Calculated properties

r²SCAN run on RbSrPO4 in No. 11 finished: r2SCAN band gap before spin-orbit correction = 5.54 eV
r²SCAN run on Rb3Ag3MgBr8 in R-3m finished: r2SCAN band gap before spin-orbit correction = 3.02 eV